{"formula": "Rb2K3AgO2Te", "sg": "Pmm2", "case": "+1% biaxial strain in the (100) plane", "xc": "DD-RSH-CAM", "calculated bandgap energy [eV]": 3.73}